Simulation summary

[HSE06] beta-Si3N4, C_i, spin magnetic moments of 1 and 0 μB in charge states -1 and -2, respectively, metastable in charge state -1: ΔQ (-1/-2) = 2.94 amu^½ Å, largest single-atom relaxation between charge states -1 and -2 = 0.51 angstrom
[r2SCAN-D4//PBE0-D3(BJ)] gas-phase reaction [InH2(OMe)]2 → 2 InH2(OMe) (remark: not checked against measurements): enthalpy of dissociation at 298 K = 204.7 kJ mol⁻¹
[LDA] polar Pca2₁ phase of HfO2 with 3.12 cat.% Sr and compensating vacancies on 1.56% of O sites, (001) thin film, in-plane biaxial strain +1%, one Hf31SrO63 quasirandom supercell, homogeneous ferroelectric switching along the Pbcm path in which O²⁻ penetrates the cation planes (remark: not checked against measurements): ΔE_sw (switching barrier) = 159.2 meV per formula unit, ΔE between final and initial polarization states, E_final − E_initial, with dopants kept on their original sites = -0.1 meV per formula unit, c-axis spontaneous polarization, half the polarization change on switching = 65.8 μC/cm²
[PBEsol on rescaled r2SCAN geometries] one additional O atom incorporated in an amorphous Ru37Ta37N26 matrix, one cell, deepest site, neighbors: Ta (2.05 Å), Ta (2.15 Å), Ta (2.17 Å), ZPE excluded (remark: not checked against measurements; a learned potential made the glass): solution energy E_sol at the lowest-energy site (per atom, referenced to triplet O2 gas) = -3.65 eV
[optB88-vdW//r2SCAN+rVV10] pristine Ru(0001), inhibitor layer of 1-hexyne (bound by BuCCH → C6H9* + ½ H2), A = 1.57 nm² per cell (remark: r2SCAN+rVV10 missed its lab check on layers' densities and losses): ΔE per molecule added, θ = 4.4 → 5.1 nm⁻² = -1.75 eV, ΔE per molecule added, θ = 5.1 → 5.7 nm⁻² = -1.93 eV, ΔE per molecule added, θ = 5.7 → 6.3 nm⁻² = -1.53 eV, ΔE per molecule added, θ = 6.3 → 7 nm⁻² = 1.78 eV
[rev-vdW-DF2] vacancy–impurity complex Sn_B–V_N in 2D h-BN (free-standing monolayer) (remark: the conduction band edge is a weakly bound state; such values missed their lab check): (+1/0) CTL below the CBM = 4.73 eV, (0/-1) CTL below the CBM = 0.58 eV
[RPBE at r2SCAN's lattice] m-ZrO2, (N_O + Nb_Zr) complex, charge 0, at a 4-fold site of O, C1 symmetry, atom: the defect's N, with 1 Nb, 3 Zr and 4 O as neighbours: Einstein wavenumber ν̃_E in the stiffest direction with the remaining atoms held fixed = 673 cm^-1
[r²SCAN] C54 TiSi2 [Fddd], V migration by the vacancy mechanism, path: the lowest for long-range travel along one line, on Ti's site, paired with a vacancy of Ti (remark: a rival form or path lies close; not checked against measurements): ΔV_m (> 0 if the migration barrier rises under compression) = 11.9 Å³, ∂E_m/∂ε_biax in the (001) plane, tensile strain positive = -185 meV/%, strain derivative of the migration barrier for uniaxial stress along [100] (tensile strain positive) = -84 meV/%
[r2SCAN+rVV10] (001) TiO2/GeO2 SL (anatase), fully relaxed P-4m2 cell, repeat of 3 + 1 cation layers (remark: not checked against measurements): effective coordination number of Ge = 6, max. Ge displacement from ideal site = 0.00 angstrom, max. O displacement from ideal site = 0.11 angstrom
[scalar-relativistic Hartree-Fock] an isolated pair of neutral Ca and Ni atoms, lowest electronic state found, relative to the separate atoms (remark: not checked against measurements): potential energy of interaction with the atoms 1.8 Å apart = 5.775 eV, potential energy of interaction with the atoms 2 Å apart = 3.789 eV
[ωB97X-D3(BJ)] gaseous Al(CH2Ph)Cl2⁺, doublet, cation of: (benzyl)dichloroaluminium: central atom–ligand distance d(Al–C) = 2.050 angstrom, central atom–ligand distance d(Al–Cl) = 2.046 angstrom, carbon–aluminum–chlorine angle = 115 deg, θ_Cl-Al-Cl = 131 deg
[r2SCAN+rVV10] one Bi adatom on unsupported graphene with a hexagonal hexavacancy, one whole carbon ring taken out, relaxed adsorption geometry (remark: this method missed its lab check): distance from the sheet's mid-plane = 0.64 angstrom
[r2SCAN+rVV10] TiN(111), with a full layer of O in the places of the next N, and H on one O in three, reaction O-H* + Ru(EtCp)(NC4H4) → O-Ru(NC4H4)* + EtCpH (Ru(EtCp)(NC4H4) = (ethylcyclopentadienyl)(pyrrolyl)ruthenium), 0.93 nm² cell (remark: not checked against measurements): reaction energy to the adsorbed products, relative to the separated reactants = 0.85 eV, ΔE, separated reactants → separated products = 1.23 eV, product desorption energy = 0.39 eV
[r²SCAN] amorphous InGaZnO4 of low density (5.24 g/cm³), O atom (bonded to 2 In and 2 Zn; 3.43 Å from the defect) at interstitial H (charge +1; as a hydroxyl; nearest metals Zn at 2.6 Å, In at 2.6 Å, In at 2.7 Å, Zn at 2.9 Å and Zn at 3.1 Å) (remark: such values missed their lab check; a learned potential made the glass): ¹⁷O quadrupole coupling constant (C_Q) = 2.09 MHz, electric-field-gradient (EFG) asymmetry η = 0.55
[transition-state theory on CCSD(T)//PBE0-D3(BJ)] gas-phase reaction Si2H6 + NH3 → SiH2(SiH3)(NH2) + H2 (remark: not checked against measurements; the barrier from the reactants' complex may be much higher): log10 of the rate per molecule in s⁻¹ at a co-reactant partial pressure of 100 Pa and 200 °C = -15.9, log10 of the rate per molecule in s⁻¹ at a co-reactant partial pressure of 100 Pa and 300 °C = -12.5, log10 of the rate per molecule in s⁻¹ at a co-reactant partial pressure of 100 Pa and 400 °C = -10.2
[LC-ωPBE-D3(BJ)/SMD//B3LYP-D4 with no outer waters] aqueous half-reaction [MoO2(OH)2(H2O)] + H⁺ + e⁻ ⇌ [MoO(OH)3(H2O)] (remark: the same calculation in ωB97M-V/SMD missed its lab check; the method's mean absolute error on like measurements is 0.44 V): E° vs SHE = 0.28 V
[rev-vdW-DF2//r2SCAN+rVV10] AlN(10-10), outermost Al atoms each bonded to one NH2, outermost N atoms each bonded to one H, reaction N-H* + N-AlMe(OiPr)* → (N)2Al(OiPr)* + CH4 (later ligand exchange; following N-H* + AlMe2(OiPr) → N-AlMe(OiPr)* + CH4; the grafted Al is bonded to one N and one NH2 of the surface), A = 0.93 nm² per surface cell (remark: r2SCAN+rVV10 missed its lab check on barriers; may be largely strain): activation energy barrier (E_a) = 1.53 eV, barrier for the back reaction of the adsorbed products = 1.27 eV
[ωB97M(2)//PBE0-D3(BJ)] gas-phase reaction CH3NCNCH3 → CH3NC + CH3N (remark: not checked against measurements): molar reaction enthalpy at 298 K = 324.4 kJ mol⁻¹
[LDA] polar orthorhombic (Pca21) HfO2, (011) film at 0% biaxial strain, single domain, axis 1 the long one and 3 along the polarization as counted from fluorite (remark: not checked against measurements): elastic stiffness C11 = 434 GPa, elastic stiffness C22 = 420 GPa, elastic stiffness C33 = 404 GPa, elastic stiffness C23 = 141 GPa, elastic stiffness C13 = 136 GPa, elastic stiffness C12 = 174 GPa
[scalar-relativistic r2SCAN] isolated neutral Be–Zn atom pair, most stable electronic state found, plus sign indicates excess positive charge on the Zn side: dipole at 0.8 Å internuclear separation = -0.66 D, dipole at 0.9 Å internuclear separation = -0.45 D, dipole at 1 Å internuclear separation = -0.38 D, dipole at 1.1 Å internuclear separation = 0.68 D, dipole at 1.2 Å internuclear separation = 0.78 D, dipole at 1.3 Å internuclear separation = 0.84 D
[r2SCAN+rVV10] a-SiO2 with an OH site density of 4.1 sites/nm², (cyclopentadienyl)trimethoxohafnium adsorbed on a full inhibitor layer of bis(dimethylamino)dimethylsilane (bound by SiMe2(NMe2)2 + H* → SiC4H12N* + C2H7N; 2.1 per nm²), A = 1.45 nm² per cell (remark: one patch of a glass that a learned potential made; the slab has a lower form): d(O_ads–H_surf), shortest = 1.66 angstrom, height of the precursor Hf atom above the topmost heavy atom of the undisturbed layer = 0.3 angstrom, total Bader charge of the adsorbed molecule = 0.04 e
[HSE06] BaPb3 [R-3m], r2SCAN structure: mean Fermi velocity v_F = 7.77 ×10⁵ m/s
[B3LYP-D4/C-PCM with 12 explicit outer waters] aqueous species Ir(OH)5(H2O)²⁻, singlet with an octahedral ligand arrangement: Ir–O(H) bond length (avg.) = 2.072 angstrom, average Ir–O_w bond distance = 2.122 angstrom, average number of HBs donated to the outer solvating waters = 5.3, average number of hydrogen bonds accepted from outer-sphere water molecules = 10
[r2SCAN + Landauer transport] Al substituting for Ni at the Σ5 (210)[001] symmetric tilt grain boundary in CsCl-type NiAl, 1.36 solute atoms per nm² (remark: this method missed its lab check on pure metals' clean boundaries; may not be converged): RA_doped − RA_clean = 0.072 fΩ m², area-normalized resistance = 0.889 fΩ m², electron reflection coefficient R (mean) = 47.5 %, area-normalised Landauer conductance, G/A = 0.5341 ×10¹⁵ S/m²
[ωB97M-V/SMD//B3LYP-D4] first intermediate in the aqueous cleavage of the Si-O bond of Si(OSiH3)F2-OSiH3 (a cluster model of SiO2) by water (helped by NH4⁺), 3 further explicit waters, etchant at 1 mol/L, associative path; at this point: adduct: Si-O Wiberg bond order (bond to the leaving group) = 0.70, IAO atomic charge at the Si centre = 1.97 e, IAO atomic charge on the departing O atom = -1.02 e
[r²SCAN] Y4Co3Ga16 [P4/mmm], DFT-r2SCAN optimised crystal structure: resistivity–mean free path product for transport along a, constant-λ approximation = 30.4 ×10⁻¹⁶ Ω m², ρλ along the c axis at constant λ = 103 ×10⁻¹⁶ Ω m², ρ·λ (constant-MFP model, with ρ taken as 3/Tr σ) = 39.8 ×10⁻¹⁶ Ω m²
[ωB97M-V/SMD//B3LYP-D4] aqueous cleavage of the Si-H bond of Si(BH3⁻)(SiH3)(OH)-H (a cluster model of silicon with boron) by water, extra explicit H2O: 3, medium: pure water, mechanism: direct with no adduct (remark: this method missed its lab check): Gibbs free energy barrier at 25 °C (largest rise from the reactants or any preceding minimum) = 147.9 kJ mol⁻¹, common logarithm of the transition-state theory (TST) rate per bond per second in pure water at 25 °C = -13.1
[HSE06] 2H-MoS2 [P63/mmc], I_S (remark: this method missed its lab check on levels): E_ZPL (hole capture, initial charge 0) = 0.93 eV, reorganization energy for hole capture by the q = 0 defect = 0.16 eV, mean phonon energy ħω for hole capture at q = 0 = 28 meV, Huang–Rhys factor S (lower bound, hole capture, q = 0) = 5.5, ΔE_b (classical, nonradiative hole capture, q = 0) = 0.98 eV, luminescence peak if a centre of charge 0 captures a hole radiatively = 0.78 eV
[optB88-vdW//r2SCAN+rVV10] pristine Co(0001), reaction MoCl5 → MoCl4* + Cl* at a full inhibitor layer of 3-hexyne (bound by hexyne → C6H9* + ½ H2; 3.4 per nm²), A = 1.47 nm² per cell (remark: not checked against measurements; from a constrained structure, not a true saddle; the adsorbed precursor is ionized, so this holds only at about one per cell): transition-state energy relative to the adsorbed state = 0.45 eV
[harmonic transition-state theory on RPBE//rev-vdW-DF2] fragmentation of adsorbed Mo(PF3)3 into Mo(PF3)2 and PF3 adspecies on Si-terminated Mo3Si(110): log10(k_f/s⁻¹) at 200 °C = 2.0, log10(k_f/s⁻¹) at 300 °C = 4.1, log10(k_f/s⁻¹) at 400 °C = 5.6, common logarithm of the rate constant of the back reaction in s⁻¹ per site, at 300 °C and unit coverages = 2.6
[r2SCAN with HSE06 band edges] B-Ta2O5 [C2/c], interstitial P, in the growth that favours it most, with chemical potentials relative to the elements of -0.21 eV for P (remark: a lower state may be missing; an unsure finite-size correction; not checked against measurements): formation energy at the VBM for charge state +5 = -13.77 eV, defect formation energy E^f for a mid-gap Fermi level = -1.92 eV
[PBE0-D3(BJ)//ωB97X-D3(BJ)] gas-phase dissociative ionization e⁻ + SiH3(nBu) → SiH3⁺ + nBu + 2 e⁻ (remark: not checked against measurements): thermodynamic threshold (T = 0 K) = 11.68 eV